Simulation summary

[r²SCAN+rVV10//rev-vdW-DF2] HCHO on Ru(0001) precovered with C6H10 (2,3-dimethylbutadiene) at 1.3 per nm², 1.59 nm² cell, dmbd: 2,3-dimethylbutadiene (remark: the same calculation in rev-vdW-DF2 missed its lab check on clean surfaces; the clean surface's cell may differ in width): change in E_ads with respect to the pristine surface (positive = less strongly bound) = -0.08 eV